Relaxed structures from a DFT study of a Ga vacancy near the interface of Al2O3 on Ga-terminated GaAs(001)

They can include metastable forms and reference structures, such as a clean host or a free molecule. Learned potentials proposed many of the starting structures, and made any amorphous part.

A periodic cell (Al56As48Ga55H2O95, charge +2, net moment 1 μB), relaxed in r2SCAN:
256
Lattice="11.3358 0 0 0 11.3358 0 -0.0466 0.1965 31.2178" pbc="T T T"
Ga 8.673 8.707 0.174
Ga 2.578 8.825 0.246
Ga 8.172 2.743 0.262
O 1.759 4.108 0.263
Ga 5.801 5.506 0.333
Ga 0.138 11.261 0.322
Ga 5.279 0.478 0.495
Ga 2.881 2.915 0.989
As 9.826 4.293 1.393
As 1.272 7.154 1.485
As 7.074 7.272 1.491
As 4.114 10.063 1.711
As 9.908 10.066 1.752
As 1.354 1.342 1.918
As 6.979 1.463 1.883
As 4.385 4.449 1.971
Ga 8.476 5.749 2.914
Ga 11.241 2.976 2.989
Ga 2.712 5.854 3.043
Ga 5.627 8.618 3.002
Ga 11.316 8.544 3.054
Ga 8.469 0.055 3.203
Ga 2.804 0.023 3.298
Ga 5.726 2.977 3.335
As 9.871 7.133 4.449
As 9.872 1.574 4.516
As 1.349 4.357 4.458
As 4.189 7.239 4.471
As 7.019 9.97 4.54
As 4.227 1.519 4.618
As 7.161 4.445 4.576
As 1.347 9.934 4.591
Ga 11.289 0.113 5.908
Ga 2.766 2.96 5.933
Ga 5.624 5.821 5.891
Ga 11.295 5.763 5.9
Ga 8.472 8.548 5.9
Ga 5.656 0.099 5.983
Ga 8.507 2.972 5.973
Ga 2.817 8.594 5.974
As 4.222 4.384 7.322
As 9.88 10.009 7.315
As 1.371 1.515 7.359
As 7.074 1.552 7.374
As 9.915 4.368 7.392
As 1.384 7.168 7.357
As 7.048 7.184 7.37
As 4.228 10.024 7.388
Ga 8.501 0.106 8.733
Ga 11.313 8.619 8.742
Ga 2.805 0.108 8.773
Ga 11.303 2.927 8.78
Ga 5.633 2.981 8.755
Ga 2.818 5.773 8.752
Ga 8.47 5.768 8.781
Ga 5.661 8.623 8.78
As 4.239 1.536 10.174
As 9.892 1.495 10.205
As 1.407 4.35 10.162
As 7.05 4.375 10.241
As 4.213 7.219 10.191
As 9.898 7.205 10.187
As 1.388 10.021 10.209
As 7.093 10.057 10.172
Ga 0.008 0.123 11.629
Ga 5.68 0.124 11.574
Ga 2.785 2.916 11.558
Ga 8.445 2.879 11.611
Ga 0.001 5.771 11.552
Ga 5.639 5.863 11.613
Ga 2.825 8.623 11.633
Ga 8.536 8.69 11.576
As 9.948 4.3 12.926
As 4.226 4.358 12.957
As 7.163 7.268 13.036
As 4.276 10.066 12.984
As 1.434 1.529 13.065
As 7.035 1.489 13.104
As 1.387 7.171 13.077
As 9.97 10.003 13.062
Ga 2.55 5.422 14.287
Ga 8.535 5.684 14.281
Ga 2.947 0.141 14.422
Ga 5.55 2.967 14.43
Ga 11.31 2.957 14.426
Ga 8.524 11.374 14.446
Ga -0.022 8.564 14.544
As 5.83 8.435 14.762
As 6.92 4.544 15.654
As 9.917 1.511 15.825
As 1.657 9.909 15.783
As 9.841 7.027 15.853
As 4.155 1.636 15.961
As 1.354 4.284 16.037
As 7.272 9.993 16.11
Ga 5.627 6.536 16.467
H 4.114 6.154 16.608
Ga 8.237 2.956 16.876
Ga 0.281 0.167 16.991
Ga 5.845 0.413 17.199
Ga 0.156 5.996 17.359
Ga 8.236 8.025 17.394
Ga 2.467 2.655 17.629
O 7.048 1.773 17.829
O 6.609 7.245 17.905
Ga 2.479 8.776 17.881
O 0.869 7.71 17.956
O 1.332 1.206 18.209
O 8.726 3.713 18.449
O 4.224 8.419 18.445
O 11.206 10.383 18.439
O 4.783 11.298 18.654
O 2.947 3.857 18.948
O 11.271 5.078 18.935
O 9.396 7.963 18.909
Al 11.037 8.695 18.871
O 2.364 10.021 19.324
Al 7.559 2.418 19.468
Al 5.745 7.597 19.52
Al 1.105 11.295 19.619
Al 10.035 3.874 19.688
Al 4.178 9.772 19.706
O 6.362 3.754 20.002
Al 5.214 0.819 20.108
Al 4.372 4.016 20.12
O 4.84 5.954 20.073
Al 1.359 4.766 20.176
O 6.134 9.368 20.155
O 6.927 0.782 20.273
O 9.144 2.309 20.293
O 1.862 6.62 20.305
O 0.369 3.164 20.353
O 7.257 6.881 20.375
Al 8.802 7.65 20.624
O -0.03 8.611 20.625
O 4.342 2.221 20.743
O 9.022 4.92 20.843
Al 7.207 5.159 20.772
O 10.876 11.271 20.773
O 1.845 0.871 21.042
Al 3.468 6.642 21.014
O 4.082 8.346 21.007
O 8.706 9.34 21.114
Al 7.311 10.488 21.131
O 4.316 10.986 21.154
O 3.023 4.634 21.276
Al 9.726 1.129 21.357
Al 0.542 7.077 21.436
Al 10.358 9.803 21.621
Al 0.896 2.21 21.701
O 0.271 5.293 21.652
Al 3.393 1.129 21.834
O 9.841 7.121 22.06
O 8.547 0.224 22.193
Al 4.989 9.248 22.299
Al 9.954 5.251 22.408
O 6.707 5.168 22.481
O 10.75 1.847 22.62
O 6.446 10.293 22.764
O 2.147 2.735 22.855
O 3.53 6.575 22.877
O 1.014 7.66 23.043
O 6.033 7.849 23.023
Al 2.935 4.455 23.051
O 6.639 2.086 23.242
O 8.989 3.837 23.291
Al 5.364 6.165 23.33
O 10.73 9.682 23.34
O 3.976 0.793 23.458
Al 7.197 3.77 23.495
O 3.651 9.373 23.544
O 4.591 4.379 23.61
Al 7.643 0.325 23.733
Al 2.598 7.884 23.831
Al 10.61 7.6 23.858
Al 9.819 2.453 24.009
O 10.608 5.803 24.032
Al 7.145 8.813 24.091
O 1.471 0.67 24.294
Al 5.317 1.581 24.278
O 8.23 10.164 24.532
Al 0.359 10.651 24.494
Al 3.046 10.871 24.472
Al 1.514 2.561 24.645
O 1.995 4.444 24.58
O 8.754 7.79 24.681
O 8.739 1.372 24.819
O 11.133 3.076 24.969
O 1.743 9.659 25.029
O 6.79 4.201 25.14
O 5.268 6.276 25.076
O 6.408 0.464 25.191
Al 4.982 4.436 25.407
Al 10.856 4.796 25.419
O 4.649 2.625 25.497
O 2.302 7.163 25.496
Al 9.452 9.378 25.519
O 10.992 8.156 25.59
O 6.09 8.939 25.603
O 10.581 10.769 25.836
O 3.971 11.371 25.936
Al 2.226 5.442 26.057
O 9.369 5.125 26.333
Al 5.83 7.322 26.342
Al 1.306 8.444 26.267
Al 7.784 1.136 26.415
O 2.013 2.293 26.391
Al 5.641 10.505 26.38
Al 8.941 7.08 26.522
Al 3.69 1.711 26.61
Al 7.584 4.556 26.705
O 3.745 4.837 26.651
O 0.602 5.226 26.76
O 7.314 6.489 26.808
O 7.918 2.771 27.022
O 8.841 8.894 27.102
O 4.596 7.218 27.586
Al 10.532 11.086 27.568
O 6.683 11.475 27.599
O 9.069 0.683 27.803
Al 0.853 2.292 27.8
O 6.037 4.509 27.796
O 2.079 9.002 27.774
O 4.82 9.822 27.854
O 0.696 0.545 28.033
O 10.665 3.154 27.999
O 9.922 6.905 28.014
Al 10.383 5.163 28.121
O 4.343 1.659 28.22
Al 4.494 5.524 28.266
Al 9.002 2.643 28.425
Al 3.738 8.518 28.406
O 10.999 9.684 28.505
O 8.614 4.499 28.746
Al 9.641 8.541 28.777
Al 4.809 11.291 28.79
Al 1.415 10.342 28.932
O 1.859 2.837 29.139
O 2.993 5.406 29.085
Al 7.684 11.448 29.219
Al 6.938 4.841 29.291
O 3.012 11.285 29.312
Al 3.137 1.716 29.547
O 0.083 5.335 29.602
O 5.663 6.01 29.734
O 8.424 9.838 29.718
Al 1.705 4.581 29.802
O 8.275 1.843 29.878
O 3.528 8.483 30.088
O 6.005 11.443 30.085
H 10.78 0.967 30.408
O 9.788 7.729 30.485
O 1.164 10.131 30.715
O 6.912 4.227 30.936
O 3.955 1.979 31.061
Ga 10.858 6.265 31.152

A periodic cell (Al56As48Ga55H2O95, charge -2, net moment 1 μB), relaxed in r2SCAN:
256
Lattice="11.3358 0 0 0 11.3358 0 -0.0466 0.1965 31.2178" pbc="T T T"
Ga 8.664 8.7 0.16
Ga 2.575 8.824 0.234
Ga 8.163 2.75 0.268
O 1.712 4.068 0.255
Ga 5.798 5.505 0.326
Ga 0.132 11.254 0.318
Ga 5.268 0.473 0.497
Ga 2.857 2.902 0.994
As 9.818 4.293 1.38
As 1.263 7.152 1.471
As 7.069 7.263 1.486
As 4.105 10.053 1.704
As 9.895 10.056 1.739
As 1.337 1.325 1.92
As 6.967 1.46 1.878
As 4.369 4.442 1.953
Ga 8.464 5.735 2.926
Ga 11.22 2.96 2.998
Ga 2.697 5.842 3.047
Ga 5.612 8.6 3.009
Ga 11.297 8.528 3.059
Ga 8.449 0.038 3.205
Ga 5.698 2.963 3.339
Ga 2.786 11.339 3.306
As 1.331 4.341 4.448
As 9.854 7.116 4.447
As 9.848 1.555 4.508
As 4.17 7.222 4.463
As 7 9.947 4.532
As 4.204 1.5 4.616
As 7.138 4.426 4.571
As 1.325 9.913 4.587
Ga 11.259 0.088 5.926
Ga 11.274 5.738 5.917
Ga 5.596 5.796 5.912
Ga 8.444 8.523 5.925
Ga 5.624 0.064 5.997
Ga 2.739 2.938 5.952
Ga 8.476 2.94 5.987
Ga 2.79 8.566 5.989
As 4.194 4.355 7.324
As 9.851 9.986 7.319
As 1.338 1.49 7.357
As 7.046 1.505 7.364
As 9.887 4.338 7.38
As 1.361 7.139 7.353
As 7.01 7.162 7.371
As 4.19 9.994 7.39
Ga 2.76 0.074 8.806
Ga 8.455 0.062 8.776
Ga 5.6 2.92 8.772
Ga 11.266 2.898 8.806
Ga 8.434 5.728 8.797
Ga 2.795 5.753 8.786
Ga 5.61 8.589 8.822
Ga 11.286 8.588 8.768
As 4.194 1.491 10.183
As 9.853 1.466 10.213
As 1.373 4.319 10.157
As 7.016 4.308 10.206
As 4.188 7.167 10.213
As 9.858 7.175 10.158
As 1.349 9.99 10.226
As 7.055 10.004 10.189
Ga 2.761 2.904 11.592
Ga 11.297 5.761 11.556
Ga 8.412 8.524 11.637
Ga 5.612 11.384 11.628
Ga 8.393 2.846 11.652
Ga 5.675 5.809 11.654
Ga 2.794 8.587 11.695
Ga 11.265 11.402 11.681
As 9.885 4.317 12.923
As 4.145 4.355 12.941
As 1.334 7.114 13.042
As 6.979 1.446 13.115
As 1.378 1.512 13.052
As 6.899 7.337 13.088
As 4.287 9.959 13.066
As 9.828 9.972 13.054
Ga 8.428 5.805 14.205
Ga 2.898 0.099 14.446
Ga 5.471 2.959 14.409
Ga 11.268 2.989 14.457
Ga 2.814 5.724 14.494
Ga 11.298 8.593 14.468
Ga 8.372 11.277 14.578
As 4.243 7.376 15.484
As 6.961 4.476 15.589
As 9.843 1.513 15.787
As 9.802 7.082 15.784
As 1.575 9.936 15.787
As 4.117 1.613 15.989
As 1.349 4.333 15.955
As 6.984 9.894 16.024
Ga 0.19 0.185 16.942
Ga 8.136 2.871 16.895
Ga 5.633 6.041 16.961
Ga 5.803 0.295 17.222
Ga 0.09 6.014 17.274
Ga 2.853 8.129 17.291
Ga 8.301 8.239 17.346
Ga 2.359 2.695 17.551
O 6.886 1.788 17.916
O 6.71 7.328 17.918
O 1.034 7.61 17.871
H 4.921 5.129 18.036
O 1.248 1.262 18.167
O 11.068 10.482 18.412
O 8.59 3.691 18.469
O 4.659 11.09 18.645
O 4.177 8.315 18.666
O 9.636 8.06 18.799
Al 0.063 8.793 18.815
O 11.163 5.09 18.883
O 2.773 3.784 19.062
O 1.992 9.96 19.425
Al 7.446 2.438 19.512
Al 5.942 7.733 19.529
Al 0.992 11.396 19.564
Al 9.9 3.899 19.679
Al 3.666 9.62 19.771
Al 1.257 4.732 20.009
Al 5.182 0.547 20.066
Al 4.343 3.742 20.098
O 6.253 3.78 20.085
O 6.88 0.681 20.316
O 9.034 2.316 20.336
O 0.247 3.161 20.314
O 1.941 6.47 20.303
O 7.51 7 20.311
O 5.209 6.268 20.373
Al 9.055 7.728 20.485
O 6.102 9.301 20.507
O 4.349 2.025 20.65
O 0.01 8.554 20.618
Al 7.023 5.355 20.75
O 10.864 11.316 20.787
O 8.955 4.921 20.866
O 1.801 0.956 21.016
Al 3.579 6.605 21.003
O 8.796 9.383 21.102
O 3.728 8.398 21.195
Al 7.371 10.476 21.221
O 4.182 10.876 21.186
O 3.39 4.647 21.297
Al 9.703 1.155 21.363
Al 0.635 7.036 21.418
O 0.289 5.263 21.626
Al 10.454 9.804 21.58
Al 0.869 2.29 21.676
Al 3.361 1.062 21.788
O 9.921 7.141 22.058
O 8.552 0.259 22.246
Al 4.993 9.281 22.174
Al 9.94 5.28 22.359
O 6.746 5.255 22.526
O 10.744 1.883 22.625
O 2.126 2.839 22.813
O 3.557 6.503 22.933
O 6.457 10.342 22.854
Al 3.046 4.505 23.034
O 1.076 7.665 23.029
O 6.003 7.896 23.045
O 6.67 2.138 23.255
O 9.005 3.882 23.33
Al 5.401 6.204 23.334
O 10.773 9.71 23.324
O 3.975 0.867 23.444
Al 7.214 3.835 23.484
O 3.711 9.414 23.608
O 4.669 4.337 23.678
Al 7.638 0.372 23.755
Al 10.658 7.617 23.803
Al 2.686 7.897 23.753
Al 9.827 2.49 24.01
O 10.637 5.826 24.013
Al 7.101 8.904 24.065
O 1.49 0.733 24.258
Al 5.32 1.667 24.255
Al 0.376 10.716 24.466
Al 3.073 10.903 24.461
Al 1.541 2.62 24.596
O 2.058 4.477 24.569
O 8.228 10.214 24.576
O 8.774 7.828 24.679
O 8.751 1.417 24.848
O 11.159 3.106 24.968
O 5.306 6.295 25.096
O 1.745 9.756 25.055
O 6.401 0.529 25.206
O 6.839 4.229 25.16
Al 5.029 4.463 25.446
Al 10.884 4.828 25.39
O 2.349 7.216 25.465
Al 9.478 9.399 25.479
O 4.7 2.652 25.555
O 11.021 8.175 25.564
O 6.105 8.978 25.627
O 10.595 10.803 25.815
O 3.974 11.406 25.944
Al 2.261 5.494 26.013
Al 1.338 8.486 26.213
O 9.408 5.145 26.336
Al 5.864 7.354 26.345
Al 7.781 1.176 26.412
O 2.029 2.324 26.368
Al 5.639 10.548 26.363
Al 8.978 7.124 26.485
Al 3.698 1.737 26.609
Al 7.624 4.591 26.705
O 3.757 4.886 26.673
O 0.638 5.259 26.737
O 7.356 6.528 26.823
O 7.926 2.801 27.052
O 8.887 8.936 27.09
Al 10.532 11.097 27.543
O 6.675 0.177 27.611
O 4.622 7.25 27.595
O 9.072 0.697 27.806
Al 0.865 2.311 27.761
O 6.061 4.549 27.791
O 2.084 9.02 27.756
O 4.828 9.855 27.849
O 0.698 0.566 28.01
O 10.681 3.175 27.99
O 9.955 6.936 27.989
Al 10.417 5.195 28.088
O 4.347 1.692 28.226
Al 4.519 5.556 28.274
Al 9.022 2.668 28.433
Al 3.745 8.554 28.387
O 11.007 9.717 28.511
O 8.644 4.531 28.756
Al 9.658 8.562 28.757
Al 4.835 11.33 28.772
Al 1.419 10.362 28.911
O 1.86 2.846 29.115
O 3.071 5.373 29.171
Al 7.698 11.468 29.211
Al 6.966 4.875 29.285
O 3.019 11.3 29.288
Al 3.132 1.726 29.539
O 0.116 5.362 29.574
O 5.71 6.058 29.731
O 8.422 9.85 29.708
Al 1.721 4.578 29.802
O 8.291 1.857 29.88
O 3.519 8.486 30.067
O 6.014 11.461 30.085
H 10.779 0.957 30.398
O 9.785 7.733 30.462
O 1.175 10.144 30.698
O 6.897 4.219 30.913
O 3.938 1.973 31.061
Ga 10.861 6.266 31.136

A periodic cell (Al56As48Ga55H2O95, charge +3), relaxed in r2SCAN:
256
Lattice="11.3358 0 0 0 11.3358 0 -0.0466 0.1965 31.2178" pbc="T T T"
Ga 8.677 8.707 0.187
Ga 2.585 8.816 0.248
Ga 8.171 2.74 0.27
O 1.76 4.104 0.272
Ga 5.798 5.507 0.344
Ga 0.145 11.25 0.331
Ga 5.279 0.471 0.498
Ga 2.885 2.909 0.991
As 9.836 4.282 1.399
As 1.285 7.14 1.492
As 7.086 7.262 1.503
As 4.129 10.045 1.717
As 9.922 10.054 1.765
As 1.367 1.328 1.925
As 6.989 1.445 1.888
As 4.393 4.435 1.98
Ga 8.489 5.735 2.916
Ga 11.254 2.961 2.991
Ga 2.723 5.836 3.049
Ga 5.643 8.601 3.011
Ga -0.004 8.528 3.057
Ga 8.483 0.042 3.209
Ga 5.74 2.96 3.334
Ga 2.82 11.342 3.298
As 9.894 1.552 4.526
As 1.37 4.332 4.469
As 9.892 7.112 4.455
As 4.211 7.21 4.483
As 4.249 1.495 4.62
As 7.179 4.423 4.579
As 1.369 9.912 4.595
As 7.046 9.949 4.553
Ga 11.317 0.088 5.91
Ga 2.79 2.928 5.934
Ga 11.314 5.74 5.898
Ga 5.645 5.787 5.9
Ga 8.505 8.526 5.907
Ga 5.68 0.076 5.98
Ga 8.528 2.953 5.971
Ga 2.841 8.568 5.972
As 4.254 4.33 7.34
As 9.93 9.978 7.335
As 1.404 1.48 7.372
As 7.105 1.523 7.376
As 9.94 4.341 7.394
As 1.415 7.136 7.359
As 7.076 7.157 7.371
As 4.253 9.997 7.387
Ga 8.543 0.087 8.721
Ga 2.836 5.723 8.739
Ga 2.841 0.069 8.781
Ga -0.004 2.897 8.772
Ga 5.666 2.921 8.777
Ga 8.499 5.742 8.773
Ga 0.036 8.585 8.761
Ga 5.687 8.596 8.766
As 4.274 1.46 10.223
As 9.938 1.462 10.207
As 1.432 4.308 10.169
As 7.091 4.338 10.24
As 4.247 7.165 10.165
As 9.941 7.167 10.187
As 7.138 10.024 10.151
As 1.463 9.982 10.261
Ga 8.592 8.676 11.544
Ga 0.048 0.092 11.636
Ga 2.809 2.872 11.56
Ga 8.5 2.859 11.599
Ga 0.029 5.731 11.556
Ga 5.656 5.81 11.584
Ga 5.778 11.407 11.599
Ga 2.874 8.502 11.654
As 4.223 4.344 12.95
As 9.972 4.282 12.949
As 7.168 7.272 12.969
As 1.484 1.474 13.078
As 7.089 1.488 13.101
As 1.399 7.126 13.106
As 4.411 9.915 13.061
As 9.989 9.986 13.065
Ga 2.553 5.379 14.32
Ga 8.544 5.707 14.269
Ga 5.553 2.937 14.382
Ga 2.989 11.379 14.429
Ga 8.556 11.374 14.444
Ga 0.023 2.938 14.453
Ga -0.015 8.546 14.543
As 5.79 8.481 14.654
As 6.909 4.537 15.612
As 9.926 1.516 15.834
As 1.647 9.891 15.794
As 4.197 1.565 15.877
As 9.851 7.014 15.86
As 1.39 4.252 16.095
As 7.229 10.009 16.06
H 4.016 6.232 16.527
Ga 5.561 6.388 16.555
Ga 8.245 2.974 16.881
Ga 0.3 0.186 16.998
Ga 5.847 0.435 17.219
Ga 0.17 5.997 17.383
Ga 8.219 8.022 17.368
Ga 2.616 2.556 17.569
O 7.061 1.787 17.822
O 6.567 7.248 17.849
Ga 2.462 8.784 17.895
O 0.851 7.723 17.972
O 1.381 1.201 18.199
O 8.724 3.759 18.436
O 4.209 8.425 18.438
O 11.209 10.404 18.437
O 3.453 3.689 18.671
O 4.761 11.347 18.661
O 9.365 8.007 18.887
Al 11.016 8.722 18.877
O 11.243 5.141 18.989
O 2.36 10.024 19.333
Al 7.547 2.423 19.473
Al 5.724 7.622 19.528
Al 1.109 11.306 19.623
Al 10.008 3.895 19.693
Al 4.182 9.793 19.699
O 6.391 3.765 20.02
Al 5.192 0.845 20.137
Al 4.437 3.987 20.086
O 4.831 5.969 20.078
O 6.138 9.395 20.088
O 6.912 0.802 20.267
O 9.144 2.322 20.266
Al 1.214 4.876 20.327
O 7.253 6.895 20.336
O 0.364 3.223 20.372
O 1.795 6.679 20.362
Al 8.785 7.688 20.614
O 11.255 8.656 20.634
O 4.368 2.236 20.834
Al 7.214 5.181 20.776
O 10.865 11.307 20.769
O 9.018 4.934 20.859
O 1.842 0.893 21.029
Al 3.441 6.664 20.983
O 4.104 8.353 20.991
O 8.679 9.369 21.106
Al 7.285 10.505 21.119
O 2.942 4.608 21.16
O 4.302 10.986 21.158
Al 9.71 1.157 21.356
Al 0.471 7.151 21.491
Al 10.316 9.858 21.638
Al 0.886 2.22 21.696
O 0.225 5.35 21.748
Al 3.372 1.149 21.863
O 9.808 7.153 22.063
O 8.538 0.239 22.189
Al 4.95 9.271 22.32
O 6.718 5.198 22.483
Al 9.892 5.283 22.454
O 10.732 1.885 22.61
O 6.425 10.303 22.749
O 2.15 2.737 22.839
O 3.483 6.556 22.836
Al 2.921 4.468 22.991
O 6.008 7.865 23.012
O 0.972 7.7 23.084
O 6.622 2.085 23.242
O 8.957 3.852 23.306
Al 5.347 6.178 23.3
O 10.705 9.721 23.349
O 3.96 0.768 23.469
Al 7.163 3.776 23.494
O 4.585 4.388 23.54
O 3.609 9.363 23.551
Al 7.633 0.347 23.736
Al 2.575 7.868 23.835
Al 10.571 7.633 23.902
Al 9.807 2.474 24.015
O 10.55 5.838 24.067
Al 7.126 8.826 24.089
O 1.447 0.694 24.292
Al 5.297 1.572 24.278
O 8.207 10.179 24.532
Al 0.333 10.677 24.516
Al 3.016 10.876 24.493
Al 1.51 2.588 24.645
O 2.014 4.458 24.552
O 8.733 7.814 24.689
O 8.728 1.389 24.821
O 11.125 3.109 24.956
O 5.214 6.287 25.042
O 6.74 4.204 25.135
O 1.715 9.695 25.068
O 6.395 0.476 25.196
Al 4.93 4.444 25.36
Al 10.816 4.815 25.44
O 4.596 2.638 25.46
O 2.281 7.175 25.498
Al 9.418 9.402 25.546
O 10.968 8.187 25.615
O 6.06 8.946 25.589
O 10.545 10.795 25.851
O 3.959 11.382 25.944
Al 2.212 5.447 26.049
Al 5.789 7.323 26.319
Al 1.289 8.458 26.283
Al 7.772 1.146 26.424
O 1.995 2.312 26.394
O 9.332 5.127 26.354
Al 5.628 10.511 26.384
Al 8.903 7.088 26.541
Al 3.672 1.726 26.61
O 3.735 4.843 26.643
Al 7.54 4.559 26.698
O 0.589 5.239 26.753
O 7.272 6.489 26.776
O 7.904 2.784 27.027
O 8.806 8.897 27.118
O 4.58 7.216 27.582
Al 10.523 11.102 27.585
O 6.673 11.478 27.602
O 9.055 0.694 27.814
Al 0.844 2.3 27.809
O 6.034 4.507 27.82
O 2.071 9 27.791
O 4.811 9.823 27.854
O 0.692 0.552 28.041
O 10.653 3.16 28.001
O 9.889 6.908 28.027
Al 10.355 5.165 28.147
O 4.335 1.666 28.216
Al 4.495 5.522 28.271
Al 8.989 2.651 28.434
Al 3.734 8.518 28.413
O 10.987 9.689 28.506
O 8.617 4.497 28.787
Al 9.628 8.549 28.789
Al 4.803 11.296 28.788
Al 1.411 10.345 28.937
O 1.851 2.837 29.148
O 2.998 5.394 29.092
Al 7.677 11.451 29.227
Al 6.936 4.838 29.313
O 3.009 11.288 29.315
Al 3.133 1.719 29.55
O 0.083 5.342 29.607
O 5.665 6.017 29.747
O 8.421 9.842 29.734
Al 1.704 4.581 29.81
O 8.267 1.844 29.887
O 3.54 8.476 30.096
O 5.998 11.443 30.085
H 10.78 0.959 30.423
O 9.793 7.733 30.497
O 1.167 10.12 30.721
O 6.904 4.223 30.957
O 3.956 1.973 31.065
Ga 10.86 6.267 31.16
